| crystal | space group | method | remark | Pugh's ratio B/G | longitudinal sound velocity vL [km s⁻¹] | speed of sound (transverse waves) [km s⁻¹] | average sound velocity [km s⁻¹] | Debye temperature θD [K] | amorphous limit of the lattice thermal conductivity [W m⁻¹ K⁻¹] | measured |
|---|---|---|---|---|---|---|---|---|---|---|
| CaSc2S4 | Cmcm | r2SCAN | - | 1.82 | 6.76 | 3.81 | 4.24 | 459 | 1.1 | - |
| C₂₆H₃₆N₄O₈Zn | No. 2 | r2SCAN+rVV10 | - | 2.30 | 3.83 | 2.01 | 2.25 | 327 | 1.0 | - |
| MgSc2HfN4 | P2/m | r2SCAN | - | 1.29 | 8.20 | 5.07 | 5.59 | 743 | 2.0 | - |
| La2FeSi2 | C2/m | r2SCAN | metallic, and in good metals electrons carry most of the heat | 1.65 | 4.49 | 2.60 | 2.88 | 302 | 0.67 | - |
| ScRuAl₂ | No. 11 | r2SCAN | metallic, and in good metals electrons carry most of the heat | 2.36 | 6.13 | 3.19 | 3.57 | 416 | 1.1 | - |
| Zr₄Al | No. 87 | r2SCAN | metallic, and in good metals electrons carry most of the heat | 2.32 | 5.02 | 2.62 | 2.93 | 313 | 0.73 | - |
| rock-salt calcium sulfide | No. 225 | r2SCAN | - | 1.42 | 6.78 | 4.09 | 4.52 | 472 | 1.0 | - |
| La4RhAu3 | Pmm2 | r2SCAN | metallic, and in good metals electrons carry most of the heat | 4.07 | 3.12 | 1.34 | 1.52 | 151 | 0.36 | - |
| C15 NpRu₂ | - | r2SCAN | metallic, and in good metals electrons carry most of the heat | 6.46 | 3.83 | 1.37 | 1.56 | 178 | 0.54 | - |
| MnTaVO₆ | No. 163 | r2SCAN+U | - | 2.00 | 5.90 | 3.23 | 3.60 | 480 | 1.4 | - |
| Sb₃Te | No. 166 | r2SCAN+rVV10 | metallic, and in good metals electrons carry most of the heat | 3.12 | 3.55 | 1.68 | 1.89 | 182 | 0.40 | - |
| Mg3Zr2NbN6 | C2/m | r2SCAN | metallic, and in good metals electrons carry most of the heat | 1.40 | 8.51 | 5.14 | 5.68 | 759 | 2.1 | - |
| ScInTe₂ | No. 166 | r2SCAN+rVV10 | - | 1.50 | 3.48 | 2.07 | 2.29 | 219 | 0.44 | - |
| LaMn₂Si | No. 160 | r2SCAN | metallic, and in good metals electrons carry most of the heat | 1.29 | 4.96 | 3.06 | 3.37 | 365 | 0.82 | - |
| BaY₂O₂ | No. 139 | r2SCAN+rVV10 | metallic, and in good metals electrons carry most of the heat | 1.92 | 3.90 | 2.16 | 2.41 | 234 | 0.49 | - |
| zinc gallate | No. 74 | r2SCAN | - | 2.34 | 7.20 | 3.76 | 4.20 | 576 | 1.7 | - |
| TiSbS₃ | No. 62 | r2SCAN+rVV10 | - | 1.48 | 4.26 | 2.54 | 2.81 | 302 | 0.68 | - |
| CuZnF₄ | No. 15 | r2SCAN | - | 2.13 | 4.68 | 2.51 | 2.81 | 372 | 1.1 | - |
| HfPdPt₂ | No. 123 | r2SCAN | metallic, and in good metals electrons carry most of the heat | 2.11 | 4.65 | 2.51 | 2.80 | 331 | 0.85 | - |
| CaCu5-type ThNi₅ | - | r2SCAN | metallic, and in good metals electrons carry most of the heat | 2.44 | 5.02 | 2.59 | 2.90 | 360 | 0.99 | Debye temperature = 365.5 K (Haucke compound, polycrystal, calorimetric, low-temperature calorimetry) |
| Zr2TiN2 | C2/m | r2SCAN | metallic, and in good metals electrons carry most of the heat | 1.66 | 7.60 | 4.39 | 4.88 | 610 | 1.6 | - |
| SrMg₆In₄ | No. 187 | r2SCAN | metallic, and in good metals electrons carry most of the heat | 2.00 | 4.09 | 2.24 | 2.49 | 253 | 0.55 | - |
| VCrP₂ | No. 26 | r2SCAN | metallic, and in good metals electrons carry most of the heat | 1.03 | 7.01 | 4.56 | 5.00 | 615 | 1.5 | - |
| Sc₄RhCu₂In | No. 166 | r2SCAN | metallic, and in good metals electrons carry most of the heat | 2.51 | 5.02 | 2.56 | 2.87 | 325 | 0.81 | - |